Calculated properties

monoclinic Co3AgCu3 (space group Cm) by r2SCAN → density of states within about 0.4 eV of the Fermi level 0.545 states/eV per atom, spin polarisation near the Fermi level -55.49 %, largest spin moment on one atom 2.008 μB
tetragonal Ge4SiC (space group I-4m2), V_C (q = 0) center, 30-atom cell by HSE06 → density of states within about 0.4 eV of the Fermi level 0.180 states/eV per atom
RuO2 (space group P42/mnm, no. 136), Er substituting for Ru, 1/8 substitution by r²SCAN-L (remark: doubtful: the cells may be in different spin or electronic states, so their differences needn't come from the stated change) → density of states within about 0.4 eV of the Fermi level 0.536 states/eV per atom, spin polarisation near the Fermi level -9.95 %, net spin moment of the cell 1.535 μB
orthorhombic Ni3Cu2Ga (space group Cmmm), Ga_Cu (q = 0) center, 36-atom cell by SOGGA → density of states within about 0.4 eV of the Fermi level 0.617 states/eV per atom
tetragonal MgScIr4Ga2 (space group P4/mmm), Ir_Ga (q = 0) center (site 1 of 2), 32-atom cell by LDA → density of states within about 0.4 eV of the Fermi level 0.394 states/eV per atom
tetragonal Y2MnAuC (space group P4/mmm), N_C center, 1 in 6 by r2SCAN → density of states within about 0.4 eV of the Fermi level 0.440 states/eV per atom, net spin moment of the cell 0.000 μB
tetragonal MgLa2Zn3In4 (space group P-4m2) by r2SCAN → density of states within about 0.4 eV of the Fermi level 0.328 states/eV per atom
TaRhAl2 (space group P4/mmm), W substituting for Ta, 1 in 8 by HSE06 → density of states within about 0.4 eV of the Fermi level 0.255 states/eV per atom
tetragonal Ni6InGa (space group P4/mmm) by BEEF-vdW → density of states within about 0.4 eV of the Fermi level 0.983 states/eV per atom, spin polarisation near the Fermi level -29.82 %, largest spin moment on one atom 0.349 μB
orthorhombic AgS2 (space group Fmmm), Hg_Ag center, 1 in 10 by LDA → density of states within about 0.4 eV of the Fermi level 0.206 states/eV per atom
rhombohedral Sc4Ir2In (space group R-3m) by r²SCAN+SOC → density of states within about 0.4 eV of the Fermi level 0.517 states/eV per atom
monoclinic Sc6Sb2As3Te (space group C2/m), V_Sb (q = 0) center, 36-atom cell by HSE06 → density of states within about 0.4 eV of the Fermi level 0.284 states/eV per atom
Sn2GeSi (space group P63mc), In substituting for Sn (next to 1 Ge and 3 Sn), 1 in 16 by HSE06 (remark: doubtful) → density of states within about 0.4 eV of the Fermi level 0.119 states/eV per atom
tetragonal LaAu2Ge2 (space group I4/mmm), Ni_Au center, 1 in 10 by PBEsol → density of states within about 0.4 eV of the Fermi level 0.320 states/eV per atom
tetragonal Cr5B2Ge (space group I4/mcm), C_i (q = 0) center, 32-atom cell by HSE06 → density of states within about 0.4 eV of the Fermi level 0.559 states/eV per atom
hexagonal ScHfN2 (space group P6_3/mmc) by TM → density of states within about 0.4 eV of the Fermi level 0.274 states/eV per atom
tetragonal Ru2CoNiAl4 (space group P4/mmm), V_Ru (q = 0) center (site 2 of 2), 32-atom cell by HSE06 (remark: doubtful: the average over energy may be far from the value at the Fermi level itself, and can even change the other way) → density of states within about 0.4 eV of the Fermi level 0.205 states/eV per atom
trigonal Pt4SSe5Te2 (space group P3m1) by rVV10 → density of states within about 0.4 eV of the Fermi level 0.345 states/eV per atom
La2RhPtP2 (space group P3m1) by mBEEF → density of states within about 0.4 eV of the Fermi level 0.414 states/eV per atom
rhombohedral Mo2PtAl9 (space group R3), Al_Mo (q = 0) center (next to 9 Al and 3 Pt), 48-atom cell by HSE06 (remark: doubtful: the average over energy may be far from the value at the Fermi level itself, and can even change the other way) → density of states within about 0.4 eV of the Fermi level 0.258 states/eV per atom
triclinic Ta4HfV3C6 (space group P1) by PBEsol → density of states within about 0.4 eV of the Fermi level 0.452 states/eV per atom, energy of mixing from Ta2V2C3 and Ta2Hf2C3 in the C2/m structure 39.08 meV/atom
tetragonal Ba3MgAg2 (space group P4/mmm), V_Ag (q = 0) center, 24-atom cell by r2SCAN → density of states within about 0.4 eV of the Fermi level 0.889 states/eV per atom
hexagonal Zr3CuAl3Ge2 (space group P-62m), Al_Ge (q = 0) center, 27-atom cell by HSE06 → density of states within about 0.4 eV of the Fermi level 0.270 states/eV per atom
hexagonal Sc6NiGa2 (space group P-62m) by r2SCAN → density of states within about 0.4 eV of the Fermi level 0.793 states/eV per atom, spin polarisation near the Fermi level 36.64 %, largest spin moment on one atom 0.374 μB
orthorhombic Ba5SnGe2 (space group Fmmm) by r2SCAN → density of states within about 0.4 eV of the Fermi level 0.415 states/eV per atom
monoclinic Sc6GeS5 (space group C2/m) by r2SCAN → density of states within about 0.4 eV of the Fermi level 0.438 states/eV per atom, shear modulus (Hill average) 61.68 GPa, Young's modulus (Hill average) 153.2 GPa, Poisson's ratio (Hill average) 0.242, longitudinal speed of sound in a polycrystal 6.894 km/s, transverse speed of sound in a polycrystal 4.024 km/s
L12 Pt3Ag (space group Pm-3m), Y_Ag center, 12.5% Y by LDA → density of states within about 0.4 eV of the Fermi level 0.914 states/eV per atom
hexagonal Y7Rh3 (space group P6_3mc), V_Y (q = 0) center (site 1 of 3), 40-atom cell by PBEsol → density of states within about 0.4 eV of the Fermi level 0.941 states/eV per atom
cubic Hf3ZrN (space group Pm-3m), O_N center, 1 in 8 by PBEsol → density of states within about 0.4 eV of the Fermi level 0.785 states/eV per atom
rhombohedral Y7RuI12 (space group R-3), Sc_Y center (6-fold site), 1 in 14 by PBEsol → density of states within about 0.4 eV of the Fermi level 0.541 states/eV per atom, spin polarisation near the Fermi level -14.84 %, net spin moment of the cell 1.705 μB, largest spin moment on one atom 0.399 μB
LaPdNi3B (space group P6/mmm), Co substituting for Ni, 1 in 18 by PBEsol → density of states within about 0.4 eV of the Fermi level 0.444 states/eV per atom
rhombohedral CoPd5 (space group R32) by PBEsol → density of states within about 0.4 eV of the Fermi level 1.414 states/eV per atom, spin polarisation near the Fermi level -47.57 %, largest spin moment on one atom 2.203 μB